Calculated properties

formula & symmetry & case & method & remark & result \\
\hline
ScGaN$_{2}$ & C2/m, #12 & biaxially strained by +2% in the (001) plane & DFT (PBE) & - & strain energy per atom 8.319 meV atom⁻¹; average in-plane stress (tensile positive) 6.241 GPa \\
gallium phosphide (GaP) & R$\bar{3}$m, #166 & biaxially strained by +2% in the (11$\bar{2}$0) plane & GFN1-xTB (tight binding) & - & strain energy per atom 7.689 meV atom⁻¹; average in-plane stress (tensile positive) 2.549 GPa \\
Fe$_{7}$Co & Im$\bar{3}$m, #229 & biaxially strained by -1.2% in the (001) plane & PET-OMat-S (machine-learned potential) & - & strain energy per atom 2.419 meV atom⁻¹; average in-plane stress (tensile positive) -2.852 GPa \\
InGaO$_{3}$ & R3c, #161 & +1.6% uniaxial strain parallel to [11$\bar{2}$0] & DFT (PBEsol) & - & strain energy per atom 1.992 meV atom⁻¹; uniaxial normal stress (compression negative) 3.648 GPa \\
θ-alumina & - & under uniaxial strain of +2% in the [001] direction, other dimensions fixed & rigid-ion Morse (force field) & - & strain energy per atom 4.388 meV atom⁻¹; uniaxial normal stress (compression negative) 7.872 GPa \\
GaAlPSb & P3m1 & +3% biaxial strain in the (0001) plane, other dimensions held & DFT (PBEsol) & - & strain energy per atom 17.98 meV atom⁻¹; average in-plane stress (tensile positive) 3.920 GPa \\
Ta$_{2}$NbN$_{3}$ & Imm2, #44 & biaxially strained by -1.2% in the (001) plane & MACE-MPA-0 (machine-learned potential) & - & strain energy per atom 4.568 meV atom⁻¹; average in-plane stress (tensile positive) -5.579 GPa \\
Li$_{2}$NbBiO$_{6}$ & R$\bar{3}$, #148 & biaxially strained by +4.5% in the (0001) plane & SevenNet-0 (machine-learned potential) & - & strain energy per atom 20.05 meV atom⁻¹; average in-plane stress (tensile positive) 5.446 GPa \\
monoclinic cesium hydrogen sulfate & - & ε$_{biax}$ = -1.5% in the (100) plane, all other strains zero & DFT (PBE) & - & strain energy per atom 1.450 meV atom⁻¹; average in-plane stress (tensile positive) -0.516 GPa \\
MnCoPdNi & Pmm2 & -2% biaxial strain in the (001) plane & MACE-MPA-0 (machine-learned potential) & - & strain energy per atom 10.52 meV atom⁻¹; average in-plane stress (tensile positive) -6.501 GPa \\
CuCo$_{2}$AlO$_{4}$ & C2/m, #12 & ε$_{biax}$ = +2% in the (001) plane, all other strains zero & PET-OMat-S (machine-learned potential) & - & strain energy per atom 11.18 meV atom⁻¹; average in-plane stress (tensile positive) 8.363 GPa \\
aluminum nitride (AlN) & - & two-dimensional structure, uniaxial Δa/a$_{0}$ = +1.6% at fixed transverse dimensions, with a the shortest lattice vector & DFT (PBE) & - & strain energy per atom 4.719 meV atom⁻¹; uniaxial stress (tension positive) 2.208 N/m \\
WTiO4 & P-421m & +1.5% biaxial strain in the (001) plane & DFT (PBEsol) & - & strain energy per atom 5.616 meV atom⁻¹; average in-plane stress (tensile positive) 5.721 GPa \\
TiNb$_{2}$MoN$_{4}$ & P$\bar{3}$m1, #164 & biaxially strained by -1% in the (0001) plane & PET-OMat-S (machine-learned potential) & - & strain energy per atom 4.013 meV atom⁻¹; average in-plane stress (tensile positive) -6.180 GPa \\
Sn$_{3}$Ge$_{6}$Si & R3m, #160 & biaxially strained by +0.5% in the (0001) plane & MACE-MPA-0 (machine-learned potential) & - & strain energy per atom 0.453 meV atom⁻¹; average in-plane stress (tensile positive) 0.543 GPa \\
PbIn2O4 & Ama2 & +2.25% shear strain between [001] and [010] & DFT (PBEsol) & - & strain energy per atom 0.320 meV atom⁻¹; τ$_{shear}$ 0.250 GPa \\
Ti$_{3}$AlN & Pm$\bar{3}$m, #221 & under uniaxial strain of +3% in the [110] direction, other dimensions fixed & DFT (PBEsol) & doubtful & strain energy per atom 7.962 meV atom⁻¹ \\
KNiPS$_{4}$ & P4$_{2}$/mnm, #136 & biaxially strained by +3% in the (001) plane & DFT (PBEsol) & - & strain energy per atom 8.108 meV atom⁻¹; average in-plane stress (tensile positive) 1.717 GPa \\
In2Ga2SeTe3 & Fmm2 & +1.2% biaxial strain in the (001) plane & DFT (PBEsol) & - & strain energy per atom 1.405 meV atom⁻¹; average in-plane stress (tensile positive) 0.782 GPa \\
Pb$_{2}$TiNbO$_{6}$ & P4/mmm, #123 & sheared by +4.5% between the [100] and [001] axes & DFT (PBEsol) & doubtful: the k-mesh, or the interpolation on it, may be too coarse & strain energy per atom 4.396 meV atom⁻¹; τ$_{shear}$ 2.740 GPa \\
AgInCr4Se8 & F-43m & -2.25% biaxial strain in the (111) plane & MACE-MPA-0 (machine-learned potential) & - & strain energy per atom 7.610 meV atom⁻¹; average in-plane stress (tensile positive) -2.406 GPa \\
AgCuIn$_{4}$ & I422, #97 & +2% uniaxial strain parallel to [001] & PET-MAD-S 1.6 (machine-learned potential) & - & strain energy per atom 1.317 meV atom⁻¹; uniaxial normal stress (compression negative) 0.984 GPa \\
CdHgSe$_{2}$ & P$\bar{4}$m2, #115 & ε$_{biax}$ = +1% in the (001) plane, all other strains zero & SevenNet-l3i5+D3(BJ) (machine-learned potential) & - & strain energy per atom 1.833 meV atom⁻¹; average in-plane stress (tensile positive) 0.982 GPa \\
ScGe$_{2}$NbO$_{6}$ & Amm2, #38 & biaxially strained by -3% in the (001) plane & DFT (PBEsol) & - & strain energy per atom 15.80 meV atom⁻¹; average in-plane stress (tensile positive) -6.372 GPa \\